r2SCAN + Boltzmann transport with a constant mean free path run on fluorite-type cobalt disilicide (space group #225), r²SCAN geometry (remark: this method missed its lab check) finished: initial slope dρ_H/dB of the ordinary Hall resistivity at 295 K (negative if electron-like) = 2.23 ×10⁻¹⁰ m³/C
r2SCAN with spin–orbit coupling + Boltzmann transport with a constant mean free path run on Au3GeSr (space group #129), r²SCAN geometry (remark: the same calculation in r2SCAN missed its lab check) finished: 295 K ordinary Hall coeff. (low field, B along a, − for electrons, + for holes) = -2.87 ×10⁻¹⁰ m³/C, RH (ordinary, B → 0, B ∥ c, T = 295 K, negative if electron-like) = 1.02 ×10⁻¹⁰ m³/C, ordinary ⟨RH⟩ (295 K, B → 0, orientation average) = -1.57 ×10⁻¹⁰ m³/C
r2SCAN + Boltzmann transport with electron-phonon scattering run on epsilon-TiH2 (space group I4/mmm) (remark: this method missed its lab check on Hall coefficients for a constant mean free path) finished: 295 K ordinary Hall coeff. (low field, B along a, − for electrons, + for holes) = -3.86 ×10⁻¹⁰ m³/C, RH (ordinary, B → 0, B ∥ c, T = 295 K, negative if electron-like) = -7.94 ×10⁻¹⁰ m³/C, ordinary ⟨RH⟩ (295 K, B → 0, orientation average) = -5.22 ×10⁻¹⁰ m³/C, lattice-scattering-limited Hall mobility at 295 K based on averages over directions = 22 cm²/(V s)
HSE06 + Boltzmann transport with a constant mean free path run on TiOsGe (space group Ima2), r2SCAN structure, axes c < a < b (remark: the same calculation in r2SCAN missed its lab check; the mean Hall coefficient's sign depends on the scattering that is assumed; so anisotropic that a polycrystal's value can lie far from the mean) finished: 295 K ordinary Hall coeff. (low field, B along a, − for electrons, + for holes) = -0.218 ×10⁻¹⁰ m³/C, ordinary low-field Hall coefficient RH for B ∥ b at 295 K (negative for electrons) = 17.1 ×10⁻¹⁰ m³/C, RH (ordinary, B → 0, B ∥ c, T = 295 K, negative if electron-like) = -3.81 ×10⁻¹⁰ m³/C, ordinary ⟨RH⟩ (295 K, B → 0, orientation average) = 4.35 ×10⁻¹⁰ m³/C
LAK + Boltzmann transport with a constant relaxation time run on C15 YIr2 (space group Fd-3m), r2SCAN structure (remark: the same calculation in r2SCAN missed its lab check on Hall coefficients for a constant mean free path; the mean Hall coefficient's sign depends on the scattering that is assumed) finished: initial slope dρ_H/dB of the ordinary Hall resistivity at 295 K (negative if electron-like) = -2.08 ×10⁻¹⁰ m³/C
HSE06 + Boltzmann transport with a constant relaxation time run on GaNi2Y2 (space group #71), relaxed using the r2SCAN functional, a the shortest axis and c the longest (remark: the same calculation in r2SCAN missed its lab check on Hall coefficients for a constant mean free path; a component's sign depends on the scattering that is assumed; so anisotropic that a polycrystal's value can lie far from the mean) finished: 295 K ordinary Hall coeff. (low field, B along a, − for electrons, + for holes) = -4.04 ×10⁻¹⁰ m³/C, ordinary low-field Hall coefficient RH for B ∥ b at 295 K (negative for electrons) = 3.91 ×10⁻¹⁰ m³/C, RH (ordinary, B → 0, B ∥ c, T = 295 K, negative if electron-like) = 3.43 ×10⁻¹⁰ m³/C, ordinary ⟨RH⟩ (295 K, B → 0, orientation average) = 1.10 ×10⁻¹⁰ m³/C
r2SCAN with spin–orbit coupling + Boltzmann transport with a constant relaxation time run on Sb2SrZn (space group #62), relaxed using the r2SCAN functional, b the shortest axis and a the longest (remark: the same calculation in r2SCAN missed its lab check on Hall coefficients for a constant mean free path; without dispersion, so weakly bound layers or chains may lie too far apart; its Fermi surface is small, so slight doping could change this greatly) finished: 295 K ordinary Hall coeff. (low field, B along a, − for electrons, + for holes) = -113 ×10⁻¹⁰ m³/C, ordinary low-field Hall coefficient RH for B ∥ b at 295 K (negative for electrons) = 438 ×10⁻¹⁰ m³/C, RH (ordinary, B → 0, B ∥ c, T = 295 K, negative if electron-like) = 373 ×10⁻¹⁰ m³/C, ordinary ⟨RH⟩ (295 K, B → 0, orientation average) = 233 ×10⁻¹⁰ m³/C
r2SCAN with spin–orbit coupling + Boltzmann transport with a constant mean free path run on Ge2NiSr (space group #63), r2SCAN-optimized geometry with lattice parameters c < a < b (remark: the same calculation in r2SCAN missed its lab check; a component's sign depends on the scattering that is assumed; so anisotropic that a polycrystal's value can lie far from the mean) finished: 295 K ordinary Hall coeff. (low field, B along a, − for electrons, + for holes) = 2.48 ×10⁻¹⁰ m³/C, ordinary low-field Hall coefficient RH for B ∥ b at 295 K (negative for electrons) = -0.363 ×10⁻¹⁰ m³/C, RH (ordinary, B → 0, B ∥ c, T = 295 K, negative if electron-like) = 0.840 ×10⁻¹⁰ m³/C, ordinary ⟨RH⟩ (295 K, B → 0, orientation average) = 0.985 ×10⁻¹⁰ m³/C
r2SCAN + Boltzmann transport with a constant mean free path run on monoclinic Ni3Ta, relaxed using the r2SCAN functional, a the shortest axis and c the longest (remark: this method missed its lab check; the mean Hall coefficient's sign depends on the scattering that is assumed; the bands' parts of the mean Hall coefficient nearly cancel, so unequal scattering could change even its sign; so anisotropic that a polycrystal's value can lie far from the mean) finished: ordinary ⟨RH⟩ (295 K, B → 0, orientation average) = -0.447 ×10⁻¹⁰ m³/C
PBEsol + Boltzmann transport with a constant relaxation time run on BiRe2O6 (space group C2/c), r2SCAN structure, axes b < c < a (remark: the same calculation in r2SCAN missed its lab check on Hall coefficients for a constant mean free path; so anisotropic that a polycrystal's value can lie far from the mean) finished: ordinary ⟨RH⟩ (295 K, B → 0, orientation average) = -4.85 ×10⁻¹⁰ m³/C
LAK + Boltzmann transport with a constant mean free path run on PdSn3Sr (space group #107), r²SCAN geometry (remark: the same calculation in r2SCAN missed its lab check; a component's sign depends on the scattering that is assumed) finished: 295 K ordinary Hall coeff. (low field, B along a, − for electrons, + for holes) = -0.093 ×10⁻¹⁰ m³/C, RH (ordinary, B → 0, B ∥ c, T = 295 K, negative if electron-like) = 4.17 ×10⁻¹⁰ m³/C, ordinary ⟨RH⟩ (295 K, B → 0, orientation average) = 1.33 ×10⁻¹⁰ m³/C
LAK + Boltzmann transport with a constant mean free path run on H2NaPd3 (space group #65), r2SCAN-optimized geometry with lattice parameters c < a < b (remark: the same calculation in r2SCAN missed its lab check; the mean Hall coefficient's sign depends on the scattering that is assumed; so anisotropic that a polycrystal's value can lie far from the mean) finished: 295 K ordinary Hall coeff. (low field, B along a, − for electrons, + for holes) = 0.123 ×10⁻¹⁰ m³/C, ordinary low-field Hall coefficient RH for B ∥ b at 295 K (negative for electrons) = 0.483 ×10⁻¹⁰ m³/C, RH (ordinary, B → 0, B ∥ c, T = 295 K, negative if electron-like) = -0.373 ×10⁻¹⁰ m³/C, ordinary ⟨RH⟩ (295 K, B → 0, orientation average) = 0.078 ×10⁻¹⁰ m³/C